First-principles data

Q: What does r2SCAN give for B-ditantalum pentoxide (ε_biax = +1% in the (100) plane)?
A: The energy relative to the unstrained structure is 1.873 meV per atom and the mean in-plane normal stress in the tension-positive convention is 2.824 GPa.

Q: What does optPBE-vdW give for InAl4N2P3 (space group R3m) (+2% biaxial strain in the (0001) plane)?
A: The energy relative to the unstrained structure is 8.280 meV per atom and the mean in-plane normal stress in the tension-positive convention is 3.716 GPa.

Task: estimate the PET-OMAD-S (machine-learned potential) result for MoPt3Cu2 (space group P4/mmm) (+1% biaxial strain in the (001) plane, other dimensions held).
Answer: energy relative to the unstrained structure 3.980 meV per atom and mean in-plane normal stress in the tension-positive convention 4.518 GPa

Task: estimate the GAM result for In2Ga3As2Sb3 (space group R3m) (+1.6% biaxial strain in the (0001) plane, other dimensions held).
Answer: energy relative to the unstrained structure 4.104 meV per atom and mean in-plane normal stress in the tension-positive convention 1.392 GPa

Task: estimate the r2SCAN result for PtPd4Mg5 (space group P4/mmm) (+3.38% [100]/[001] shear strain).
Answer: energy relative to the unstrained structure 4.236 meV per atom and shear stress τ 2.565 GPa

Q: What does PET-OMat-S (machine-learned potential) give for Al5Ni3Pt2 (space group P2/m) (uniaxially strained by -1.2% along [001])?
A: The energy relative to the unstrained structure is 0.479 meV per atom and the stress along the uniaxial loading direction (positive for tension) is -0.998 GPa.

Task: estimate the SevenNet-l3i5 (machine-learned potential) result for SnCr2NiO6 (space group R3) (ε_biax = -0.75% in the (11-20) plane).
Answer: energy relative to the unstrained structure 1.013 meV per atom and mean in-plane normal stress in the tension-positive convention -2.000 GPa

Task: estimate the MACE-MPA-0 (machine-learned potential) result for antiperovskite Ca3SnO (space group Pm-3m) (+1.5% uniaxial strain along [111]).
Answer: energy relative to the unstrained structure 1.962 meV per atom and stress along the uniaxial loading direction (positive for tension) 1.800 GPa

Q: What does LDA give for BiAgSrBa (space group F-43m) (ε_biax = +1% in the (111) plane)?
A: The energy relative to the unstrained structure is 1.262 meV per atom and the mean in-plane normal stress in the tension-positive convention is 0.668 GPa.

Q: What does r2SCAN give for n = 3 Ruddlesden–Popper Ti3Sr4O10 (+1.5% [110]/[001] shear strain)?
A: The energy relative to the unstrained structure is 0.807 meV per atom and the shear stress τ is 1.355 GPa.

Task: estimate the PBEsol result for VZr8 (space group I4/mmm) (ε_biax = -1.5% in the (001) plane) (remark: doubtful).
Answer: energy relative to the unstrained structure 2.533 meV per atom

Task: estimate the CHGNet 0.3.0 (machine-learned potential) result for HfNbF6 (space group Fm-3m) (+0.5% biaxial strain in the (111) plane).
Answer: energy relative to the unstrained structure 0.066 meV per atom and mean in-plane normal stress in the tension-positive convention 0.104 GPa

Task: estimate the rSCAN result for AlLaF6 (space group Fm-3m) (uniaxially strained by +1% along [110]).
Answer: energy relative to the unstrained structure 0.152 meV per atom and stress along the uniaxial loading direction (positive for tension) 0.460 GPa

Q: What does MACE-MPA-0 (machine-learned potential) give for Fe8V (space group I4/mmm) (ε_biax = -1.5% in the (001) plane)?
A: The energy relative to the unstrained structure is 4.299 meV per atom and the mean in-plane normal stress in the tension-positive convention is -3.762 GPa.

Task: estimate the MACE-MPA-0+D3(BJ) (machine-learned potential) result for ZrSe2O6 (space group P-3m1) (ε_biax = -1.5% in the (0001) plane).
Answer: energy relative to the unstrained structure 4.005 meV per atom and mean in-plane normal stress in the tension-positive convention -2.683 GPa

Task: estimate the PBEsol result for beta-plumbic oxide (space group P4_2/mnm) (ε_biax = +1% in the (110) plane).
Answer: energy relative to the unstrained structure 2.963 meV per atom and mean in-plane normal stress in the tension-positive convention 3.391 GPa

Q: What does PET-MAD-S 1.6 (machine-learned potential) give for Zn2Cd3MgS6 (space group P3m1) (ε_biax = -2% in the (11-20) plane)?
A: The energy relative to the unstrained structure is 5.051 meV per atom and the mean in-plane normal stress in the tension-positive convention is -1.744 GPa.

Task: estimate the PET-MAD-S 1.6 (machine-learned potential) result for a two-dimensional crystal of ReMo2WS8 (uniaxially strained by +2% along a shortest lattice vector, transverse dimensions unchanged).
Answer: energy relative to the unstrained structure 4.702 meV per atom and 2D uniaxial stress σ (positive in tension) 2.465 N/m

Q: What does PBEsol give for Sc6Lu2SbAs7 (space group Imm2) (uniaxially strained by +2% along [010])?
A: The energy relative to the unstrained structure is 4.259 meV per atom and the stress along the uniaxial loading direction (positive for tension) is 3.372 GPa.

Q: What does rev-vdW-DF2 give for Te2PtS6 (space group C2/m) (-0.75% uniaxial strain along [010])?
A: The energy relative to the unstrained structure is 0.420 meV per atom and the stress along the uniaxial loading direction (positive for tension) is -0.742 GPa.

Q: What does mBEEF give for KC2N2I (space group C2/m) (uniaxially strained by +1% along [010]) (remark: doubtful: differences from other cells or methods may come from unequal k-meshes, smearings or other settings)?
A: The energy relative to the unstrained structure is -0.122 meV per atom.

Task: estimate the SevenNet-0 (machine-learned potential) result for NaNCO (space group R3m) (ε_biax = +1.2% in the (0001) plane).
Answer: energy relative to the unstrained structure 0.557 meV per atom and mean in-plane normal stress in the tension-positive convention 0.488 GPa

Q: What does WC give for anatase TiO2 (space group I41/amd) (-1% biaxial strain in the (001) plane)?
A: The energy relative to the unstrained structure is 2.100 meV per atom and the mean in-plane normal stress in the tension-positive convention is -2.772 GPa.

Task: estimate the MACE-MPA-0 (machine-learned potential) result for FeCo2Ge (space group P4/mmm) (-0.8% biaxial strain in the (001) plane).
Answer: energy relative to the unstrained structure 0.457 meV per atom and mean in-plane normal stress in the tension-positive convention -0.736 GPa

Task: estimate the SevenNet-0 (machine-learned potential) result for MoRh6Sn (space group P4/mmm) (-1% biaxial strain in the (001) plane).
Answer: energy relative to the unstrained structure 2.141 meV per atom and mean in-plane normal stress in the tension-positive convention -2.338 GPa

Task: estimate the r2SCAN result for ordered In0.4Ga0.6N (space group R3m) (ε = +1% along [11-20], all other strain components zero).
Answer: energy relative to the unstrained structure 1.044 meV per atom and stress along the uniaxial loading direction (positive for tension) 2.791 GPa

Q: What does GFN1-xTB (tight binding) give for Ti6C3N2 (space group C2/m) (-3% (010) biaxial strain, out-of-plane dimension fixed)?
A: The energy relative to the unstrained structure is 32.11 meV per atom and the mean in-plane normal stress in the tension-positive convention is -18.56 GPa.

Q: What does PET-OMat-S+D3(BJ) (machine-learned potential) give for TlGaSSe (space group P63mc) (+3.6% uniaxial strain along [11-20])?
A: The energy relative to the unstrained structure is 5.273 meV per atom and the stress along the uniaxial loading direction (positive for tension) is 1.755 GPa.

Q: What does r2SCAN give for ullmannite-type BiIrS (uniaxially strained by -2.4% along [001])?
A: The energy relative to the unstrained structure is 8.991 meV per atom and the stress along the uniaxial loading direction (positive for tension) is -6.149 GPa.

Q: What does PET-MAD-S 1.6 (machine-learned potential) give for InHg2Y2 (space group P4/mbm) (ε_biax = -3% in the (100) plane)?
A: The energy relative to the unstrained structure is 10.33 meV per atom and the mean in-plane normal stress in the tension-positive convention is -2.140 GPa.

Task: estimate the r2SCAN result for beryllium telluride (space group F-43m) (+4.5% [110]/[001] shear strain).
Answer: energy relative to the unstrained structure 7.484 meV per atom and shear stress τ 2.354 GPa

Task: estimate the WC result for H3GaNF3 (space group Aem2) (ε_biax = +1.5% in the (010) plane).
Answer: energy relative to the unstrained structure 0.996 meV per atom and mean in-plane normal stress in the tension-positive convention 1.131 GPa